When Cd3TeSe2 in Fdd2 is calculated with r2SCAN+rVV10, the maximum phonon frequency is 200 cm⁻¹, the highest LO phonon frequency at Γ is 200 cm⁻¹, the centroid of the phonon DOS is 116 cm⁻¹, the T_D derived from the average phonon frequency is 222 K, the widest phononic band gap is 8 cm⁻¹ and the phonon zero-point energy E_ZP is 21.5 meV per atom.

We ran HSE06+SOC on p-type transport in CdSnSbAs in I2_12_12_1 and found that its 600 K Seebeck coefficient when doped to 1e+18 carriers per cubic centimeter is -39 uV/K, its 600 K Seebeck coefficient when doped to 1e+19 carriers per cubic centimeter is 157 uV/K, its 600 K Seebeck coefficient when doped to 1e+20 carriers per cubic centimeter is 141 uV/K and its 600 K Seebeck coefficient when doped to 1e+21 carriers per cubic centimeter is 57 uV/K.